Calculated properties

RPBE//rev-vdW-DF2 run on reaction SiH2I2* → SiHI2* + H* on Si-terminated IrSi(011) (axes b < a < c) precovered with 2.5 CH2CHCH2 per nm², in-plane cell area 1.57 nm² (remark: not checked against measurements; it may split as it lands; the layer rearranges into a higher form than its reference, and a lower one may exist) finished: reaction energy with each species adsorbed separately = -1.14 eV
HSE06 hybrid DFT run on orthorhombic HfO2 (space group Pca21, No. 29), carbon–tantalum defect pair (C_O–Ta_Hf), charge-state-specific ground-state geometry (remark: not checked against measurements) finished: formation energy change ΔE_form at the VBM for defect charge -1 and a -1.5% hydrostatic change in cell volume = 65 meV, formation energy change ΔE_form at the VBM for defect charge -1 and a +1.5% hydrostatic change in cell volume = -62 meV, change in defect formation energy at -2% biaxial strain in the (001) plane for charge state -1, with the Fermi level at the VBM = 35 meV, change in defect formation energy at +2% biaxial strain in the (001) plane for charge state -1, with the Fermi level at the VBM = -99 meV, formation energy relative to the unstrained crystal at -1% strain under [100] uniaxial stress, charge -1, Fermi energy at the valence band edge = -1 meV, formation energy relative to the unstrained crystal at +1% strain under [100] uniaxial stress, charge -1, Fermi energy at the valence band edge = -2 meV
DFT (PBEsol) run on a single Al adatom on Al(111) with Mo in a quarter of its top layer (remark: the same calculation in r2SCAN+rVV10 missed its lab check on metal adatoms; the added element's arrangement is assumed) finished: E_ads (vs. isolated atom, negative = bound) = -3.096 eV
DFT-LDA run on perovskite (BaZrO3)_8 cell with 1 H inserted interstitially and Al occupying 1 of the Zr positions, 0 K clamped monodomain response, lowest-energy atomic arrangement found, zero-stress geometry in P1, axes apc ≤ bpc ≤ cpc (remark: the same calculation in r2SCAN+rVV10 missed its lab check; a very soft mode makes the permittivity uncertain along one axis; functionals disagree on whether it's polar; the cell is polar, so this may be a frozen ferroelectric's response) finished: smallest principal value of the zero-frequency dielectric tensor = 39.8, principal static dielectric constant ε2 (ε1 ≤ ε2 ≤ ε3) = 41.0, largest eigenvalue of the static dielectric tensor = 48.2
B3LYP-D4/C-PCM run on TS2 of Si–Si bond oxidation by HO2⁻(aq), Si(OH)3–Si(SiH3)3 silicon model cluster, 3 further explicit waters, etchant at 1 mol/L, multistep oxidation; at this point: Si-O forms, Si-Si breaks, O-O breaks and H transfer finished: d(Si–Si) for the bond to the leaving group = 2.533 Å, absolute value of the imaginary frequency = 359 cm^-1
HSE06 hybrid DFT run on interstitial O in amorphous In-Ga oxide (In:Ga = 1:5), at a site where it rests at charge 0 as a peroxide ion, with O bonded to Ga at 1.87 Å, Ga at 2.12 Å, and O bonded to Ga at 1.89 Å (remark: a learned potential made the glass; not checked against measurements, and a related check on crystals missed; a single hole may be bound too weakly; one site in one model; includes a lasting rearrangement of the glass) finished: (0/-) level's depth below the conduction band minimum = 1.31 eV, (-/2-) level's depth below the conduction band minimum = 1.82 eV, (0/-) level relative to the valence band maximum = 1.95 eV, (-/2-) level relative to the valence band maximum = 1.44 eV
HSE06-D3(BJ)//r²SCAN+rVV10 run on α-quartz SiO2(0001) with 9.7 geminal OH groups per nm², etch step (*O)2Si(OH)2 + HF(g) + MeOH(g) → (*O)2SiF(OH) + CH3OH(g) + H2O(g) (HF replacing OH, with MeOH as the proton's relay), surface area of 1.44 nm² per cell (remark: r2SCAN+rVV10 missed its lab check on barriers) finished: intrinsic barrier from the adsorbed state = 0.80 eV, transition-state energy vs. reactants at infinite separation = -0.30 eV, reverse activation barrier relative to the adsorbed products = 0.69 eV, overall barrier including desorption (largest rise from any state to a later one) = 1.13 eV
rev-vdW-DF2 run on reaction HfH(cyclo[CCHCHCHCH])(Cp)* → HfH(cyclo[CCHCHCHCH])* + (Cp)* on Hf/N-terminated HfN(100) (remark: this method puts whole depositions too far uphill) finished: reaction energy with each species adsorbed separately = 0.57 eV
r²SCAN ΔSCF run on anatase TiO2, aluminum–yttrium defect pair (Al_Ti–Y_Ti), charge 0, atom: Y with 6 O at 2.11 to 2.28 Å, part of the defect (remark: such values missed their lab check, which had only other elements) finished: Y 3d core-level binding energy shift relative to substitutional Y on the Ti site in charge state -1 = 0.78 eV, Y 3d initial-state CLS vs. Y_Ti (q = -1) = 0.82 eV, core-hole screening contribution to the Y 3d binding-energy shift with respect to substitutional Y_Ti with charge -1 = -0.04 eV
HISS run on H_i defect in amorphous In-Ga oxide, cation ratio In:Ga = 3:1, N = 180 atoms, sample 2, EF − E_CBM = 0, with respect to ½H2 (remark: a learned potential made the glass; the activation energy is too high, to judge by measurements) finished: sum of the lowest formation energy and the long-range migration barrier, charge +1 = 0.35 eV
binary-encounter-Bethe (BEB) theory on G0W0 levels//ωB97X-D3(BJ) run on gaseous RuFCl3, name: trichlorofluororuthenium (remark: not checked against measurements; a ground state's spin is unsure) finished: total cross section for ionization by electron impact at 12 eV = 0.307 Å², total cross section for ionization by electron impact at 15 eV = 1.89 Å², total cross section for ionization by electron impact at 20 eV = 5.60 Å², total cross section for ionization by electron impact at 30 eV = 10.7 Å², total cross section for ionization by electron impact at 50 eV = 15.0 Å², total cross section for ionization by electron impact at 70 eV = 16.0 Å²
HSE06 on r²SCAN geometries run on In-Ga-Zn oxide (amorphous, 5:1:3 metal atomic ratio), In atom (bonded to 5 O; 3.28 Å from the defect) at an O vacancy (charge 0; the missing O was bonded to 2 In, 1 Ga and 1 Zn; nearest metals In at 1.7 Å, In at 1.9 Å, Zn at 2.6 Å, Ga at 3.2 Å and Ga at 3.3 Å) (remark: such values missed their lab check, which had only other elements; a learned potential made the glass) finished: ¹¹⁵In C_Q = 214 MHz